Computed values

Crystal  Space group  System  Functional  Remark  Apparent carrier density from the size of the mean Hall coefficient at 295 K [×10²² cm⁻³]  Hall mobility at 295 K per nm of mean free path [cm²/(V s)]
Zn2V3N  #213  r2SCAN-optimized geometry  r²SCAN + Boltzmann transport with a constant mean free path  this method missed its lab check  0.299  4.67
OsScB2  #62  r2SCAN-optimized geometry with lattice parameters b < a < c  LAK + Boltzmann transport with a constant mean free path  the same calculation in r2SCAN missed its lab check  3.96  0.497
Heusler InAu2Y  -  r2SCAN-optimized geometry  HSE06 + Boltzmann transport with a constant mean free path  the same calculation in r2SCAN missed its lab check; the mean Hall coefficient's sign depends on the scattering that is assumed  4.56  1.11
dihafnium sulfide  #194  r2SCAN-optimized geometry  LAK + Boltzmann transport with a constant mean free path  the same calculation in r2SCAN missed its lab check  0.614  4.03
Ni2LaSi  #166  r2SCAN-optimized geometry  PBEsol + Boltzmann transport with a constant mean free path  the same calculation in r2SCAN missed its lab check; so anisotropic that a polycrystal's value can lie far from the mean  5.10  1.12
δ-Ni3Nb  -  geometry optimized at the r²SCAN level, axis convention a < c < b  PBEsol + Boltzmann transport with a constant mean free path  the same calculation in r2SCAN missed its lab check; so anisotropic that a polycrystal's value can lie far from the mean  3.53  1.34
La3Cu4P4O2  I4/mmm  r2SCAN structure  LAK + Boltzmann transport with a constant mean free path  the same calculation in r2SCAN missed its lab check; may not be converged; so anisotropic that a polycrystal's value can lie far from the mean  0.584  3.13
C14 Os2Hf  -  r2SCAN-optimized geometry  LAK + Boltzmann transport with a constant mean free path  the same calculation in r2SCAN missed its lab check  3.62  1.11
IrLaGe3  #107  r2SCAN-optimized geometry  PBEsol + Boltzmann transport with a constant mean free path  the same calculation in r2SCAN missed its lab check  3.37  0.852
Al2MgSi2  #164  r2SCAN-optimized geometry  PBEsol + Boltzmann transport with a constant mean free path  the same calculation in r2SCAN missed its lab check  0.714  2.44
PbInRh3S2  #166  r2SCAN-optimized geometry  r²SCAN + spin-orbit coupling + Boltzmann transport with a constant mean free path  the same calculation in r2SCAN missed its lab check; so anisotropic that a polycrystal's value can lie far from the mean  2.09  0.567
Sn4Li5Na  #160  r2SCAN-optimized geometry  HSE06 + Boltzmann transport with a constant mean free path  the same calculation in r2SCAN missed its lab check  0.603  2.85